Relaxed structures from a DFT study of Ge on C's site at the 30° Shockley partial in C (Fd-3m)

They can include metastable forms and reference structures, such as a clean host or a free molecule. Learned potentials proposed many of the starting structures, and made any amorphous part.

The defect in the dipole's cell (C575Ge, charge -1, net moment 1 μB), relaxed in r2SCAN:
576
Lattice="13.4648 -12.3769 0.6472 12.7765 12.3769 -0.4994 0 0 10.0687" pbc="T T T"
C 7.859 4.351 -0.156
C 7.86 5.908 -0.171
C 10.812 3.854 -0.055
C 16.617 4.385 -0.077
C 16.61 5.915 -0.085
C 9.332 6.43 -0.101
C 18.054 6.432 -0.128
C 9.347 7.985 -0.077
C 9.399 1.784 -0.025
C 13.768 1.803 0.008
C 10.845 2.312 -0.018
C 15.204 2.325 -0.016
C 15.177 3.863 -0.045
C 12.266 4.369 -0.042
C 12.258 5.91 -0.048
C 13.713 6.422 -0.044
C 13.726 7.962 -0.026
C 10.829 8.488 -0.025
C 15.176 8.471 -0.037
C 10.888 10.034 0.04
C 15.204 10.011 0.001
C 8.113 -0.291 0.132
C 9.504 0.239 0.074
C 12.352 10.547 0.055
C 8.139 -1.853 0.205
C 6.735 -3.942 0.313
C 6.734 -2.455 0.304
C 5.281 -4.429 0.376
C 19.849 -3.83 0.366
C 19.834 -2.241 0.364
C 3.857 -1.859 0.473
C 21.393 -1.759 0.627
C 3.888 -0.28 0.564
C 2.509 0.252 0.629
C 2.63 1.817 0.745
C 25.889 -0.26 0.778
C 24.47 0.271 0.816
C 4.129 2.318 0.805
C 21.512 -0.211 0.884
C 4.159 3.864 0.862
C 21.667 2.391 1
C 21.679 3.913 1.013
C 5.641 4.359 0.975
C 7.119 6.446 1.042
C 20.228 1.905 1.117
C 8.606 3.842 1.14
C 18.785 4.413 1.111
C 18.781 5.931 1.107
C 6.026 -0.436 1.203
C 7.181 1.745 1.155
C 15.939 1.817 1.243
C 8.637 2.295 1.187
C 17.367 2.352 1.2
C 13 3.856 1.225
C 17.346 3.884 1.17
C 10.069 4.367 1.182
C 14.447 4.373 1.214
C 10.063 5.916 1.175
C 14.438 5.909 1.208
C 11.529 6.426 1.207
C 15.886 6.424 1.187
C 11.544 7.969 1.231
C 15.893 7.955 1.199
C 13.009 8.481 1.245
C 14.561 -0.252 1.324
C 18.881 -0.199 1.31
C 11.65 0.254 1.329
C 15.992 0.273 1.297
C 11.588 1.797 1.265
C 13.03 2.316 1.256
C 13.052 10.025 1.292
C 14.504 10.538 1.289
C 11.753 -10.538 1.394
C 13.208 -10.025 1.392
C 13.238 -8.483 1.432
C 14.699 -7.974 1.446
C 11.779 -4.375 1.448
C 13.221 -3.859 1.434
C 13.18 -2.316 1.399
C 10.279 -1.815 1.415
C 14.614 -1.799 1.388
C 10.221 -0.271 1.358
C 7.345 0.204 1.351
C 10.348 -7.958 1.474
C 10.349 -6.427 1.481
C 14.706 -6.43 1.461
C 11.794 -5.913 1.459
C 16.169 -5.919 1.49
C 16.154 -4.371 1.475
C 8.882 -3.882 1.495
C 17.617 -3.848 1.512
C 8.856 -2.344 1.463
C 17.573 -2.299 1.462
C 19.046 -1.753 1.512
C 20.21 0.432 1.467
C 19.114 -6.451 1.615
C 7.454 -5.936 1.561
C 7.448 -4.416 1.557
C 6.01 -1.909 1.552
C 20.59 -4.361 1.68
C 4.56 -3.916 1.66
C 4.577 -2.393 1.675
C 22.078 -3.863 1.814
C 4.74 0.214 1.796
C 22.109 -2.317 1.892
C 23.623 -1.817 1.946
C 1.79 -0.269 1.871
C 0.371 0.261 1.91
C 23.742 -0.253 2.057
C 22.355 0.277 2.122
C 4.864 1.766 2.059
C 22.387 1.855 2.206
C 6.384 2.249 2.303
C 6.383 3.825 2.284
C 20.956 4.424 2.294
C 7.853 5.923 2.34
C 19.499 2.45 2.363
C 19.499 3.937 2.355
C 7.857 4.356 2.356
C 16.619 4.388 2.44
C 16.61 5.917 2.432
C 9.327 6.437 2.416
C 18.056 6.432 2.39
C 9.337 7.993 2.444
C 18.105 0.295 2.521
C 9.391 1.781 2.495
C 13.77 1.804 2.524
C 18.085 1.855 2.453
C 10.841 2.309 2.5
C 15.205 2.325 2.5
C 10.81 3.853 2.462
C 15.178 3.864 2.471
C 12.265 4.369 2.474
C 12.258 5.91 2.468
C 13.714 6.423 2.472
C 13.727 7.963 2.489
C 10.82 8.491 2.49
C 15.18 8.474 2.478
C 10.867 10.035 2.546
C 15.216 10.016 2.514
C 13.915 -10.549 2.636
C 12.444 -1.804 2.647
C 12.393 -0.258 2.595
C 16.708 -0.238 2.574
C 9.464 0.24 2.605
C 13.824 0.261 2.574
C 12.339 10.547 2.564
C 11.047 -10.014 2.679
C 15.386 -10.034 2.658
C 11.067 -8.475 2.712
C 15.421 -8.492 2.705
C 12.517 -7.966 2.701
C 12.521 -6.427 2.713
C 13.973 -5.915 2.714
C 9.612 -4.387 2.741
C 13.956 -4.374 2.701
C 11.048 -3.865 2.707
C 15.404 -3.858 2.708
C 11.014 -2.324 2.674
C 15.354 -2.313 2.66
C 8.116 -1.835 2.727
C 16.789 -1.789 2.661
C 8.022 -0.3 2.661
C 16.895 -7.988 2.752
C 8.18 -6.437 2.796
C 16.903 -6.437 2.768
C 9.623 -5.918 2.753
C 18.374 -5.924 2.832
C 18.364 -4.362 2.809
C 6.716 -3.899 2.834
C 6.701 -2.354 2.825
C 19.822 -2.261 2.845
C 5.278 -4.42 2.894
C 19.843 -3.829 2.878
C 3.892 -1.858 2.986
C 3.993 -0.3 3.067
C 2.555 0.247 3.127
C 21.387 -1.775 3.155
C 20.257 0.422 3.18
C 25.874 -0.261 3.3
C 21.573 -0.227 3.344
C 24.453 0.269 3.341
C 2.641 1.812 3.256
C 4.133 2.31 3.317
C 4.16 3.861 3.375
C 20.249 1.897 3.541
C 21.674 2.393 3.497
C 21.682 3.914 3.523
C 5.641 4.359 3.489
C 18.784 4.413 3.637
C 18.781 5.932 3.632
C 7.116 6.451 3.557
C 18.934 -0.204 3.74
C 7.159 1.738 3.68
C 8.63 2.289 3.704
C 17.365 2.352 3.716
C 8.603 3.838 3.654
C 13.001 3.856 3.741
C 17.345 3.884 3.689
C 10.069 4.365 3.697
C 14.447 4.373 3.731
C 10.063 5.915 3.689
C 14.438 5.909 3.724
C 11.53 6.426 3.721
C 15.884 6.423 3.705
C 11.547 7.969 3.743
C 15.891 7.953 3.717
C 14.556 -0.252 3.846
C 11.654 0.254 3.839
C 15.983 0.272 3.818
C 11.59 1.797 3.78
C 15.936 1.817 3.763
C 13.031 2.316 3.772
C 13.011 8.48 3.757
C 13.055 10.024 3.798
C 14.507 10.538 3.797
C 11.747 -10.541 3.913
C 13.204 -10.026 3.911
C 13.235 -8.484 3.949
C 13.179 -2.316 3.915
C 17.535 -2.294 3.936
C 10.282 -1.815 3.927
C 14.611 -1.799 3.901
C 18.991 -1.765 3.949
C 10.228 -0.269 3.865
C 7.268 0.202 3.935
C 10.348 -7.958 3.989
C 14.696 -7.974 3.963
C 10.349 -6.427 3.998
C 14.704 -6.431 3.978
C 11.794 -5.913 3.977
C 16.164 -5.921 4.006
C 11.779 -4.375 3.965
C 16.147 -4.373 3.988
C 8.883 -3.882 4.007
C 13.221 -3.859 3.952
C 17.6 -3.85 4.016
C 8.858 -2.345 3.975
C 19.111 -6.451 4.129
C 7.454 -5.936 4.07
C 7.449 -4.417 4.064
C 20.58 -4.351 4.197
C 4.555 -3.919 4.182
C 4.566 -2.4 4.211
C 5.984 -1.906 4.162
C 22.072 -3.853 4.345
C 22.12 -2.301 4.444
C 1.801 -0.27 4.374
C 4.66 0.22 4.379
C 0.382 0.26 4.413
C 23.624 -1.814 4.461
C 5.97 -0.433 4.526
C 23.7 -0.249 4.587
C 4.843 1.775 4.588
C 22.256 0.298 4.653
C 22.355 1.854 4.723
C 6.376 2.26 4.822
C 6.38 3.826 4.801
C 20.958 4.415 4.81
C 7.861 5.907 4.847
C 19.532 2.348 4.875
C 19.519 3.893 4.868
C 7.859 4.351 4.867
C 16.609 5.915 4.949
C 9.334 6.432 4.929
C 18.054 6.432 4.907
C 18.185 0.326 5.007
C 9.399 1.784 5.009
C 13.768 1.803 5.042
C 18.104 1.844 4.956
C 10.845 2.312 5.016
C 15.204 2.324 5.018
C 10.812 3.854 4.978
C 15.177 3.863 4.989
C 12.266 4.37 4.991
C 16.617 4.385 4.957
C 12.258 5.911 4.985
C 13.713 6.423 4.989
C 9.352 7.987 4.957
C 13.726 7.962 5.006
C 10.835 8.489 5.003
C 15.175 8.472 4.995
C 15.201 10.011 5.032
C 13.919 -10.549 5.149
C 12.388 -0.259 5.114
C 16.739 -0.235 5.073
C 9.504 0.239 5.109
C 13.819 0.26 5.092
C 10.902 10.034 5.055
C 12.357 10.546 5.072
C 11.035 -10.018 5.196
C 15.388 -10.037 5.172
C 11.062 -8.478 5.229
C 15.421 -8.494 5.22
C 12.515 -7.968 5.218
C 12.521 -6.427 5.23
C 13.973 -5.915 5.232
C 13.958 -4.373 5.22
C 11.048 -3.864 5.225
C 15.406 -3.857 5.225
C 11.013 -2.324 5.192
C 15.351 -2.309 5.173
C 19.616 -2.266 5.215
C 8.139 -1.853 5.24
C 12.445 -1.804 5.166
C 16.777 -1.786 5.163
C 8.113 -0.291 5.167
C 16.893 -7.992 5.268
C 8.178 -6.437 5.312
C 16.9 -6.442 5.283
C 9.622 -5.918 5.27
C 18.365 -5.931 5.347
C 9.61 -4.386 5.259
C 18.35 -4.373 5.32
C 6.735 -3.942 5.347
C 6.734 -2.455 5.338
C 5.28 -4.429 5.41
C 19.795 -3.811 5.363
C 3.856 -1.859 5.506
C 3.888 -0.281 5.597
C 2.508 0.252 5.662
C 21.555 -1.733 5.763
C 25.891 -0.261 5.805
C 24.473 0.272 5.845
C 2.629 1.815 5.778
C 4.128 2.317 5.838
C 21.545 -0.221 5.942
C 4.157 3.861 5.895
C 21.668 2.39 6.031
C 21.679 3.912 6.045
C 5.641 4.357 6.006
C 18.786 4.41 6.145
C 18.781 5.93 6.142
C 7.133 6.429 6.051
C 6.026 -0.436 6.237
C 7.181 1.746 6.188
C 20.23 1.897 6.151
C 8.637 2.296 6.22
C 17.369 2.345 6.23
C 8.607 3.842 6.171
C 17.348 3.88 6.203
C 10.071 4.366 6.215
C 14.447 4.372 6.249
C 10.066 5.914 6.207
C 14.438 5.909 6.242
C 11.532 6.426 6.24
C 15.886 6.423 6.222
C 15.892 7.955 6.233
C 18.888 -1.679 6.321
C 18.852 -0.174 6.284
C 15.993 0.272 6.328
C 11.589 1.797 6.299
C 15.941 1.815 6.277
C 13.031 2.316 6.29
C 13.001 3.856 6.259
C 11.551 7.97 6.262
C 13.013 8.481 6.277
C 13.056 10.025 6.323
C 14.505 10.538 6.321
C 11.754 -10.538 6.424
C 13.208 -10.025 6.424
C 13.185 -2.316 6.436
C 10.281 -1.815 6.45
C 14.622 -1.797 6.422
C 10.222 -0.27 6.393
C 14.564 -0.253 6.359
C 7.345 0.204 6.385
C 11.651 0.254 6.364
C 13.237 -8.483 6.465
C 10.348 -7.958 6.507
C 14.697 -7.975 6.48
C 10.35 -6.427 6.515
C 14.705 -6.431 6.496
C 11.795 -5.912 6.494
C 16.165 -5.922 6.524
C 11.781 -4.375 6.483
C 16.153 -4.372 6.51
C 8.882 -3.882 6.53
C 13.224 -3.858 6.47
C 17.61 -3.849 6.538
C 8.857 -2.344 6.498
C 17.516 -2.282 6.457
C 20.213 0.414 6.489
C 19.112 -6.457 6.642
C 7.454 -5.936 6.595
C 7.448 -4.417 6.591
C 6.01 -1.909 6.586
C 20.607 -4.398 6.698
C 4.559 -3.916 6.694
C 4.575 -2.392 6.709
C 4.739 0.214 6.83
C 22.117 -3.863 6.856
C 22.272 -2.293 6.942
C 1.79 -0.27 6.904
C 0.374 0.26 6.942
C 23.712 -1.822 6.986
C 23.769 -0.244 7.092
C 4.864 1.766 7.093
C 22.388 0.313 7.153
C 22.401 1.87 7.236
C 6.384 2.249 7.337
C 6.383 3.824 7.318
C 20.957 4.424 7.328
C 19.503 2.445 7.396
C 19.501 3.934 7.389
C 7.86 4.354 7.389
C 7.862 5.915 7.373
C 18.056 6.431 7.424
C 9.391 1.783 7.529
C 18.09 1.851 7.49
C 10.842 2.31 7.535
C 15.208 2.323 7.536
C 10.81 3.852 7.496
C 15.179 3.862 7.506
C 12.266 4.369 7.509
C 16.62 4.383 7.474
C 12.259 5.91 7.503
C 16.611 5.915 7.466
C 9.336 6.43 7.45
C 13.715 6.423 7.507
C 9.36 7.983 7.476
C 13.729 7.964 7.524
C 10.84 8.489 7.529
C 15.181 8.474 7.513
C 15.215 10.016 7.549
C 12.396 -0.259 7.631
C 16.713 -0.235 7.612
C 9.464 0.241 7.639
C 13.828 0.26 7.609
C 18.109 0.295 7.551
C 13.772 1.803 7.559
C 10.912 10.035 7.594
C 12.359 10.546 7.611
C 13.915 -10.549 7.67
C 11.055 -10.005 7.712
C 15.385 -10.036 7.692
C 11.072 -8.471 7.746
C 15.419 -8.495 7.74
C 12.52 -7.963 7.735
C 12.524 -6.425 7.748
C 13.976 -5.913 7.749
C 13.962 -4.371 7.739
C 11.05 -3.864 7.742
C 15.413 -3.855 7.748
C 11.017 -2.324 7.709
C 15.367 -2.31 7.709
Ge 19.94 -2.205 7.744
C 12.449 -1.803 7.684
C 16.804 -1.78 7.705
C 8.022 -0.3 7.695
C 16.891 -7.994 7.786
C 8.181 -6.437 7.83
C 16.899 -6.449 7.802
C 9.624 -5.918 7.787
C 9.613 -4.387 7.776
C 18.367 -4.4 7.848
C 8.116 -1.835 7.761
C 18.361 -5.946 7.865
C 5.278 -4.42 7.928
C 19.862 -4.017 7.923
C 6.715 -3.899 7.868
C 6.701 -2.354 7.859
C 3.891 -1.858 8.021
C 3.993 -0.301 8.102
C 21.649 -1.705 8.221
C 2.555 0.247 8.162
C 20.28 0.42 8.219
C 25.885 -0.259 8.339
C 2.641 1.811 8.29
C 21.648 -0.181 8.383
C 24.468 0.274 8.377
C 4.133 2.309 8.352
C 4.161 3.859 8.411
C 21.681 2.4 8.532
C 5.642 4.355 8.526
C 20.256 1.898 8.575
C 21.685 3.917 8.558
C 7.131 6.426 8.609
C 7.159 1.739 8.716
C 8.63 2.29 8.74
C 8.603 3.839 8.692
C 17.347 3.881 8.726
C 10.07 4.364 8.734
C 18.785 4.412 8.671
C 10.065 5.912 8.726
C 18.781 5.931 8.666
C 15.885 6.422 8.739
C 18.938 -0.184 8.819
C 11.59 1.797 8.814
C 15.94 1.815 8.801
C 13.032 2.316 8.806
C 17.368 2.346 8.756
C 13.001 3.856 8.776
C 14.447 4.372 8.766
C 14.438 5.909 8.759
C 11.532 6.424 8.759
C 11.551 7.968 8.783
C 15.891 7.953 8.752
C 13.014 8.48 8.797
C 13.061 10.024 8.844
C 14.51 10.538 8.839
C 11.752 -10.536 8.949
C 13.207 -10.023 8.946
C 14.622 -1.798 8.945
C 10.228 -0.269 8.9
C 14.562 -0.253 8.885
C 11.654 0.254 8.873
C 15.99 0.271 8.859
C 13.238 -8.482 8.984
C 10.351 -7.955 9.024
C 14.698 -7.973 8.998
C 10.351 -6.425 9.033
C 14.707 -6.429 9.014
C 11.796 -5.911 9.011
C 16.17 -5.919 9.042
C 11.781 -4.374 9
C 16.161 -4.368 9.028
C 8.883 -3.883 9.041
C 13.224 -3.858 8.988
C 8.858 -2.345 9.009
C 13.185 -2.316 8.954
C 17.571 -2.285 9.033
C 10.282 -1.815 8.961
C 7.268 0.202 8.97
C 7.454 -5.937 9.105
C 7.449 -4.417 9.098
C 17.628 -3.848 9.066
C 19.114 -6.46 9.168
C 20.601 -4.401 9.242
C 4.555 -3.92 9.217
C 4.566 -2.4 9.246
C 5.984 -1.906 9.197
C 18.979 -1.687 9.163
C 22.095 -3.865 9.367
C 1.803 -0.27 9.413
C 4.66 0.22 9.414
C 22.186 -2.3 9.469
C 23.658 -1.815 9.527
C 0.384 0.261 9.451
C 5.97 -0.433 9.56
C 23.716 -0.242 9.632
C 4.843 1.775 9.623
C 22.278 0.321 9.688
C 22.364 1.866 9.763
C 6.38 3.825 9.839
C 20.959 4.417 9.845
C 6.376 2.259 9.858
C 19.533 2.351 9.912
C 19.52 3.895 9.902
C 18.106 1.846 10.011
C 12.388 -0.259 10.148
C 16.75 -0.237 10.121
C 13.82 0.26 10.127
C 18.193 0.324 10.076
C 13.92 -10.548 10.185
C 11.041 -10.012 10.234
C 15.389 -10.035 10.207
C 11.012 -2.324 10.225
C 15.364 -2.31 10.227
C 12.444 -1.804 10.2
C 16.804 -1.787 10.232
C 11.066 -8.474 10.265
C 15.423 -8.492 10.255
C 12.517 -7.965 10.253
C 16.897 -7.99 10.303
C 8.178 -6.436 10.347
C 12.523 -6.426 10.265
C 16.906 -6.437 10.319
C 9.622 -5.918 10.304
C 13.975 -5.914 10.266
C 9.609 -4.386 10.293
C 13.961 -4.372 10.255
C 11.047 -3.864 10.259
C 15.413 -3.856 10.264
C 18.378 -5.926 10.386
C 18.372 -4.36 10.366
